At the HSE06 at r²SCAN's lattice level, the Ga-C pair (Ga_i–C_O) in β-gallia (space group C2/m) (net charge +1, O and Ga sites with coordination numbers 3 and 4 respectively, near-Cs geometry of C1 symmetry) shows a mean C–Ga distance (defect C to 2 Ga neighbours) of 1.851 Å.